DFT results

When Hf₄AuGeN₂ [P6̄m2, no. 187] is calculated with DFT (PBEsol), the ΔEf is -1.21 eV/atom. We ran rev-vdW-DF2 on Cd substituting for Ag in Ag2SnSeTe2 [Cm] (1 in 12) and found that its computed HOMO-LUMO gap is 0.000 eV. When Fe₈Ni [I4/mmm, no. 139] is calculated with PET-OMat-S (machine-learned potential), the lowest q = 0 optical phonon frequency ν_opt (minus sign if imaginary) is 124.9 cm⁻¹. We ran OFR2 on a neutral Te vacancy (next to 5 Ag and 1 Sb) in Ag₃SbTe₄ [C2/m, no. 12] (24-atom cell, μi = μi(pure element)) (remark: doubtful: it includes the strain energy of another functional's geometry) and found that its E_f is 1.09 eV. We ran MACE-MPA-0 (machine-learned potential) on a neutral Ag vacancy (8-fold site) in Sr7Pd2Ag2 [Imm2] (33-atom cell, from the pure elements) and found that its E_f is 0.76 eV. When the (110) surface of RuPt₄Pd [P4/mmm, no. 123] (3.9 Å slab) is calculated with optB88-vdW (remark: doubtful: it includes the strain energy of another functional's geometry), the surface energy σ is 2.20 J m⁻². We ran rVV10 on ordered W₀.₅Mo₀.₅S₁.₅Se₀.₅ [Pmc2₁, no. 26] and found that its atomic volume is 19.3 Å³ per atom. When neutral C at an interstitial site in Au₈CuSn₂ [Immm, no. 71] (33-atom cell, μi = μi(pure element)) is calculated with rev-vdW-DF2 (remark: doubtful: it includes the strain energy of another functional's geometry), the E_f is 3.67 eV. When Bi substituting for As in CaMn2As2 [P-3m1] (1 in 12) is calculated with AM05, the total spin magnetic moment of the cell is 0.037 μB and the maximum atom-resolved spin moment is 3.812 μB. When Mg substituting for Zn (next to 3 In and 6 Sc) in ScZnIn [P31m, no. 157] (1 in every 9 substituted) is calculated with hybrid DFT (HSE06), the electronic density of states near the Fermi level (within about 0.4 eV) is 0.503 states/eV per atom. When the (001) surface of tetragonal KBH₄ (9.8 Å slab) is calculated with DFT (PBEsol), the CBM depth below vacuum is 0.93 eV. We ran mTASK on PdTl₂BrCl₅ [I4mm, no. 107] and found that its computed bandgap is 1.82 eV.